formula & space group & theory & result \\
\hline
V$_{4}$ZnC$_{2}$S & P$\bar{6}$m2, No. 187 & r²SCAN & length of lattice vector a 3.015 Å; c lattice constant 11.72 Å; crystal density 5.855 g/cc; mean nearest-neighbour distance 2.158 Å \\
Ag4PbSiS6 & Cm & AM05 & mixing enthalpy with respect to Cmc21 Ag$_{2}$PbS$_{3}$ and Cmc21 Ag$_{2}$SiS$_{3}$ 3.514 meV per atom \\